{"formula": "OH-terminated α-cristobalite SiO2(101) with 4.9 OH nm⁻² as single silanols", "case": "reaction O-AlMe(OiPr)* + N2O → O-Al(OMe)(OiPr)* + N2 (oxidant's insertion; following O-H* + AlMe2(OiPr) → O-AlMe(OiPr)* + CH4; the grafted Al is bonded to one O and one OH of the surface), 1.63 nm² surface cell", "xc": "RPBE//r2SCAN+rVV10", "remark": "not checked against measurements", "adsorption energy before reaction (negative if bound) [eV]": 0.10, "reaction energy (from the separated reactants to the separated products) [eV]": -2.76, "reaction energy (from the separated reactants to the adsorbed products, before desorption) [eV]": -2.69, "desorption energy of the gaseous product [eV]": -0.08}
{"formula": "amorphous Ga-Zn-O with Ga:Zn = 1:5", "case": "O atom (neighbours Zn at 1.92 Å (which has 3 O), Zn at 1.92 Å (5 O), Zn at 1.95 Å (4 O), Zn at 1.96 Å (3 O); 2.53 Å from the defect) at an O vacancy holding one H (charge -1; as H on metal; the missing O was bonded to 4 Zn; nearest metals Zn at 1.6 Å, Zn at 1.7 Å, Zn at 1.7 Å, Zn at 2.2 Å and Zn at 3.5 Å)", "xc": "r2SCAN ΔSCF", "remark": "not checked against measurements; a learned potential made the glass; metals trap two of the electrons, and in HSE06 such forms are almost never as stable as charge +1; without the cell's charged background, about 0.2 eV higher per unit of positive charge", "core-level O 1s binding-energy shift (relative to its element's mean in the defect-free film) [eV]": -0.38}
{"formula": "GaN", "case": "V_N–Fe_Ga pair, net spin moment: 4 μB for charge 0, 3 μB for charge -1", "xc": "HISS", "remark": "such values missed their lab check", "relaxation energy (charge 0, from the geometry of charge -1) [eV]": 1.05, "Huang Rhys factor (charge 0, from the geometry of charge -1)": 50, "effective phonon energy (charge 0, along the 0/-1 configuration coordinate) [meV]": 19, "relaxation energy (charge -1, from the geometry of charge 0) [eV]": 1.02, "Huang Rhys factor (charge -1, from the geometry of charge 0)": 35, "effective phonon energy (charge -1, along the 0/-1 configuration coordinate) [meV]": 26}
{"formula": "amorphous Al2O3 with 7.2 F/nm²", "case": "ligand transfer F* + B(CH3)3 → CH3* + BF(CH3)2, which hands CH3 to a top Al atom (originally bonded to 2 O and 2 F), surface unit cell of 1.11 nm²", "xc": "HSE06-D3(BJ)//r2SCAN+rVV10", "remark": "r2SCAN+rVV10 missed its lab check on barriers; one patch of a glass that a learned potential made; the surface is metastable, as it has a lower form", "activation barrier (from the adsorbed state) [eV]": 0.66, "transition-state energy (relative to the separated reactants) [eV]": 0.17, "reverse barrier (from the adsorbed products) [eV]": 0.18}
{"formula": "Ge(100)-(2×1) with every dimer capped by one OH and one H, the OH groups aligned on one side of the row", "case": "C atom (in C9H21O3Ti; bonded to H, O and 2 C; one of 3 alike) of the adsorbed product of the step O-H* + Ti(OiPr)4 → O-Ti(OiPr)3* + iPrOH, 0.78 nm⁻² coverage", "xc": "HSE06 ΔSCF on r2SCAN+rVV10 geometries", "remark": "not checked against measurements; the product may have lower forms", "core-level C 1s binding-energy shift (relative to C bonded to H, O and 2 C in gaseous Ti(OiPr)4) [eV]": -0.49}
{"formula": "Ge substituting for Cu at the Σ5 (310)[001] symmetric tilt grain boundary in fcc Cu", "case": "one Ge atom per 0.20 nm² of boundary, pulled along its normal at 0 K with the lateral lattice held, 40-site bicrystal 3.6 Å across at its narrowest with boundaries 12 Å apart, strain counted from the clean bicrystal's length, tension positive", "xc": "PBEsol", "remark": "not fully relaxed", "normal stress (at 15.75% strain) [GPa]": 8.9, "normal stress (at 16.5% strain) [GPa]": 10.4, "normal stress (at 18% strain) [GPa]": 9.2, "normal stress (at 21% strain) [GPa]": 10.1, "normal stress (at 24% strain) [GPa]": 9.8}
{"formula": "hydroxylated w-ZnO(10-10), 3.0 OH_t + 3.0 OH_b + 3.0 H2O per nm²", "case": "surface O atom (bonded to H and Zn, and to Mg of the adsorbate; accepting an H bond from O; 0.1 Å below the adsorbate-free surface's top heavy atom) beside the adsorbed product of the step O-H* + MgCp2 → O-Mg(C5H5)* + CpH, 0.75 nm⁻² coverage", "xc": "r2SCAN ΔSCF on r2SCAN+rVV10 geometries", "remark": "its lab check passed, but had no case like this; the product may have lower forms", "core-level O 1s binding energy (from the vacuum level of the adsorbate-free surface, calibrated to one measured line) [eV]": 536.40, "core-level O 1s binding-energy shift (relative to the substrate's own line) [eV]": 1.44, "initial-state part of the O 1s shift (relative to the substrate's own line) [eV]": 0.17, "final-state (screening) part of the O 1s shift (relative to the substrate's own line) [eV]": 1.27}
{"formula": "the intermediate in the aqueous oxidation of the Zn-Se bond of Zn(OH)(H2O)2-SeH (a cluster model of ZnSe) by Br2", "case": "3 further explicit waters, etchant at 1 mol/L, multistep oxidation; at this point: with the bond whole and no new group other than water on the metal", "xc": "B3LYP-D4/C-PCM", "Zn-Se distance (bond to the leaving group) [Å]": 2.497}